DFT (PBE) gives Ge₇C in No. 215 a Vickers hardness HV from an empirical formula of 7.258 GPa, an isotropic aggregate VP of 5.090 km/s, a transverse acoustic velocity vT in polycrystalline form of 3.025 km/s and a Debye temperature derived from elastic moduli of 364.0 K.

DFT (r2SCAN) gives the CaF2-type NiSi₂ (111) surface (12.4 Å film) (remark: doubtful: it includes the strain energy of another functional's geometry) a γ_surf of 1.1 J/m².

r2SCAN+D3(BJ) predicts that neutral interstitial H in BiSeBr in No. 62 (24-atom cell, from the pure elements) (remark: doubtful: it includes the strain energy of another functional's geometry) has a formation energy E_f of 1.4 eV.

DFT (r2SCAN) predicts that β-quartz GeO₂ in No. 180 (remark: doubtful) has a directional harmonic mean hole mass ⟨1/mh*⟩⁻¹ of 3.520 m₀.

DFT (PBEsol) predicts that Ga₂InSb₃ in No. 119 has a min. optical phonon freq. at Γ (imag. as negative) of 40.90 cm^-1.

DFT (PBEsol) gives Al replacing Sn in SiSn in No. 166 (12.5% Al) (remark: doubtful) a DOS within ~0.4 eV of EF of 0.235 states/eV per atom.

DFT (PBEsol) predicts that In₄Ag₆AuNi in No. 8 has a volume of 18 Å^3/atom.

DFT (PBE) gives a neutral vacant Al site in AlInScN₃ in No. 156 (24-atom cell) (remark: doubtful: the moment doesn't fit the electron count, so bands are partly filled on this k-mesh) a total magnetic moment per cell of 1.539 Bohr magnetons and a largest single-site spin moment (m_max) of 0.319 Bohr magnetons.

hybrid DFT (HSE06) gives neutral Al on the In site in AlIn₂Sc₂N₅ in No. 12 (30-atom cell) a computed largest eigenvalue gap in the neighborhood of the Fermi level of 2.698 eV and a computed highest occupied to lowest unoccupied eigenvalue gap of 2.698 eV.

LAK gives a 2D slab of CdCl2-type CoCl₂ in No. 166 (2 layers) an ionisation energy of 7.0 eV.

DFT (r2SCAN) gives MgSiO3 in R3c a CBM effective mass of 0.44 m₀.

DFT (LDA) predicts that a sheet of PbGe3S4 (remark: doubtful) has an ionisation energy of 4.1 eV.

HSE06@PBE predicts that the Al₂GaAsSb₂ (112̄0) surface in No. 156 (6.4 Å film) has an ionisation energy of 5.3 eV.

DFT (PBEsol) predicts that Sn₄Mn₃MgNi₈ in No. 221 has a computed Eg of 0.0 eV.

DFT (LDA) gives the Al₂PtTa (010) surface in No. 26 (17.0 Å film) a computed Eg of 0.0 eV.

PET-MAD-S 1.6 (machine-learned potential) gives neutral W on the Ta site in WTaS₂Se₂ in No. 156 (24-atom cell, from the pure elements) (remark: doubtful: it includes the strain energy of another functional's geometry) a formation energy E_f of 0.7 eV.

DFT (PBEsol) predicts that the InScY₂N₄ (110) surface in No. 99 (7.1 Å film) has an average nearest-neighbour interatomic distance of 2.262 Å, a height difference between the highest and lowest nuclei in the film of 4.804 Å and a minimum distance between any two atoms of 2.150 Å.

DFT (PBE) predicts that Al2In4P2As3Sb in P1 has a computed Eg of 0.2 eV.

DFT (LDA) gives a 2D slab of SnZrS₄ in No. 12 (2 layers) an electron affinity of 6.6 eV.

AM05 predicts that the Ti₂HfN₃ (101̄0) surface in No. 164 (5.3 Å film) has a vacuum work function of 3.7 eV.

DFT (PBEsol) gives As replacing S (next to 1 Nb and 2 Ta) in a sheet of NbTa₃S₈ (1 in 24) a unit-cell edge length a of 6.597 Å, an out-of-plane distance between the outermost atoms of 3.472 Å, an avg. dopant–NN distance (3 neighbors) of 2.652 Å and a relative change in area per atom of -0.320 %.

DFT (r2SCAN) predicts that Mo₃TiC₄ in No. 187 has a magnetic moment of 0.1 Bohr magnetons per atom.

rVV10 predicts that a 2D slab of CdAgSb₃ in No. 107 (3 layers) has an average nearest-neighbour interatomic distance of 2.938 Å, an out-of-plane distance between the outermost atoms of 22.68 Å and an average spacing between neighboring layers of 8.520 Å.

PET-OMAD-S (machine-learned potential) predicts that the (001) surface of KF in Fm-3m (8.1 Å film) has a γ_surf of 0.2 J/m².

SCAN gives a neutral Sb vacancy in GeSb2Te4 in R-3m (28-atom cell) a DOS within ~0.4 eV of EF of 0.470 states/eV per atom.

MACE-MPA-0+D3(BJ) (machine-learned potential) gives Sb substituting for Sn in 2H-SnS2 in P-3m1 (1 in 9) a substitution energy of 0.9 eV.

HSE03 predicts that a neutral Sn vacancy (next to 5 S and 1 Se) in a sheet of TiSn3S7Se (36-atom cell) (remark: doubtful) has an electron affinity of 5.4 eV.

HSE06@PBE predicts that the (001) surface of HfGeO4 in I41/a (10.4 Å film) has an ionisation energy of 8.9 eV.

MACE-MPA-0 (machine-learned potential) predicts that Al₄ZnNi in No. 97 has a C44 of 35.54 GPa.

DFT (LDA) predicts that the monoclinic HfO₂ (001) surface in No. 14 (7.9 Å film) (remark: doubtful: it includes the strain energy of another functional's geometry) has a γ_surf of 1.9 J/m².

PBEsol+D3(BJ) gives a 2D slab of β-H₂CdO₂ (1 layer) an electron affinity of 1.9 eV.

rev-vdW-DF2 gives GeSb₂Se₄ in No. 160 a computed largest eigenvalue gap in the neighborhood of the Fermi level of 0.235 eV and a computed highest occupied to lowest unoccupied eigenvalue gap of 0.235 eV.